1. O-vacancy defect in a-In-Ga-Zn-O of metal composition In:Ga:Zn = 2:3:1 (atomic), model 2 (174 atoms/cell): HISS + transition-state theory with r²SCAN prefactors (remark: a learned potential made the glass; not checked against measurements; corrected for the glass's own relaxation) log10 of the defect's diffusivity in cm²/s (at 100 °C, Fermi level at the conduction band minimum, with trapping at charge 0) -32.2
2. H at an interstitial site in amorphous In-Ga-Zn oxide (In:Ga:Zn = 1:2:1 at. ratio), model 8 (171 atoms/cell): r²SCAN + transition-state theory (remark: a learned potential made the glass; the activation energy is too high, to judge by measurements) log10 of the defect's diffusivity in cm²/s (at 100 °C, Fermi level at the conduction band minimum, with trapping at charge -1) -20.0, log10 of the defect's diffusivity in cm²/s (at 200 °C, Fermi level at the conduction band minimum, with trapping at charge -1) -16.0, log10 of the defect's diffusivity in cm²/s (at 300 °C, Fermi level at the conduction band minimum, with trapping at charge -1) -13.4, log10 of the defect's diffusivity in cm²/s (at 400 °C, Fermi level at the conduction band minimum, with trapping at charge -1) -11.7
3. interstitial hydrogen in amorphous In<sub>2</sub>O<sub>3</sub>, model 7 (180 atoms/cell): HSE06 + transition-state theory with r²SCAN prefactors (remark: a learned potential made the glass; the activation energy is too high, to judge by measurements) log10 of the defect's diffusivity in cm²/s (charge +1, at 100 °C) -17.0, log10 of the defect's diffusivity in cm²/s (charge +1, at 200 °C) -13.9, log10 of the defect's diffusivity in cm²/s (charge +1, at 300 °C) -11.9, log10 of the defect's diffusivity in cm²/s (charge +1, at 400 °C) -10.4
4. amorphous indium titanium oxide (In:Ti = 5:1 in atomic ratio) with interstitial hydrogen, model 1 (155 atoms/cell): r²SCAN + transition-state theory (remark: a learned potential made the glass; the activation energy is too high, to judge by measurements on In-Ga-Zn oxides) log10 of the defect's diffusivity in cm²/s (charge +1, at 100 °C) -18.3, log10 of the defect's diffusivity in cm²/s (charge +1, at 200 °C) -14.6, log10 of the defect's diffusivity in cm²/s (charge +1, at 300 °C) -12.2, log10 of the defect's diffusivity in cm²/s (charge +1, at 400 °C) -10.6
5. H at an interstitial site in amorphous In-Ga-Zn oxide (In:Ga:Zn = 4:1:1 at. ratio), model 2 (174 atoms/cell): HSE06 + transition-state theory with r²SCAN prefactors (remark: a learned potential made the glass; the activation energy is too high, to judge by measurements) log10 of the defect's diffusivity in cm²/s (charge +1, at 100 °C) -17.6, log10 of the defect's diffusivity in cm²/s (charge +1, at 200 °C) -14.3, log10 of the defect's diffusivity in cm²/s (charge +1, at 300 °C) -12.1
6. H at an interstitial site in amorphous In-Ga-Zn oxide (In:Ga:Zn = 1:1:4 at. ratio), model 5 (156 atoms/cell): HISS + transition-state theory with r²SCAN prefactors (remark: a learned potential made the glass; the activation energy is too high, to judge by measurements) log10 of the defect's diffusivity in cm²/s (charge +1, at 100 °C) -19.9, log10 of the defect's diffusivity in cm²/s (charge +1, at 200 °C) -15.7, log10 of the defect's diffusivity in cm²/s (charge +1, at 300 °C) -13.0, log10 of the defect's diffusivity in cm²/s (charge +1, at 400 °C) -11.1
7. amorphous tin zinc oxide (Sn:Zn = 1:1 in atomic ratio) with interstitial hydrogen, average over samples: HSE06 (relaxed in HSE06) + transition-state theory with r²SCAN prefactors (remark: a learned potential made the glass; the activation energy is too high, to judge by measurements on In-Ga-Zn oxides) log10 of the defect's diffusivity in cm²/s (charge +1, at 100 °C) -17.5, log10 of the defect's diffusivity in cm²/s (charge +1, at 200 °C) -14.1, log10 of the defect's diffusivity in cm²/s (charge +1, at 300 °C) -11.9, log10 of the defect's diffusivity in cm²/s (charge +1, at 400 °C) -10.4
8. H at an interstitial site in amorphous In-Ga-Zn oxide (In:Ga:Zn = 2:1:1 at. ratio), model 5 (171 atoms/cell): r²SCAN + transition-state theory (remark: a learned potential made the glass; the activation energy is too high, to judge by measurements) log10 of the defect's diffusivity in cm²/s (charge +1, at 100 °C) -21.5
9. H_i in low-density a-InGaZnO<sub>4</sub> (ρ = 5.53 g/cm³), model 5 (168 atoms/cell): HISS + transition-state theory with r²SCAN prefactors (remark: a learned potential made the glass; the activation energy is too high, to judge by measurements) log10 of the defect's diffusivity in cm²/s (charge +1, at 100 °C) -22.9, log10 of the defect's diffusivity in cm²/s (charge +1, at 200 °C) -18.3, log10 of the defect's diffusivity in cm²/s (charge +1, at 300 °C) -15.4
10. amorphous indium gallium oxide (In:Ga = 1:2 in atomic ratio) with interstitial hydrogen, model 1 (180 atoms/cell): HISS + transition-state theory with r²SCAN prefactors (remark: a learned potential made the glass; the activation energy is too high, to judge by measurements) log10 of the defect's diffusivity in cm²/s (charge +1, at 100 °C) -20.1, log10 of the defect's diffusivity in cm²/s (charge +1, at 200 °C) -16.3, log10 of the defect's diffusivity in cm²/s (charge +1, at 300 °C) -13.8, log10 of the defect's diffusivity in cm²/s (charge +1, at 400 °C) -12.0
11. H at an interstitial site in amorphous In-Ga-Zn oxide (In:Ga:Zn = 2:1:3 at. ratio), model 7 (162 atoms/cell): HSE06 + transition-state theory with r²SCAN prefactors (remark: a learned potential made the glass; the activation energy is too high, to judge by measurements) log10 of the defect's diffusivity in cm²/s (at 100 °C, Fermi level at the conduction band minimum, with trapping at charge -1) -17.2, log10 of the defect's diffusivity in cm²/s (at 200 °C, Fermi level at the conduction band minimum, with trapping at charge -1) -14.0, log10 of the defect's diffusivity in cm²/s (at 300 °C, Fermi level at the conduction band minimum, with trapping at charge -1) -11.9
12. interstitial H in amorphous In-W-Zn oxide (In:W:Zn = 3:1:2), mean over samples: HSE06 (relaxed in HSE06) + transition-state theory with r²SCAN prefactors (remark: a learned potential made the glass; the activation energy is too high, to judge by measurements on In-Ga-Zn oxides) log10 of the defect's diffusivity in cm²/s (charge +1, at 100 °C) -17.7, log10 of the defect's diffusivity in cm²/s (charge +1, at 200 °C) -14.3, log10 of the defect's diffusivity in cm²/s (charge +1, at 300 °C) -12.2, log10 of the defect's diffusivity in cm²/s (charge +1, at 400 °C) -10.7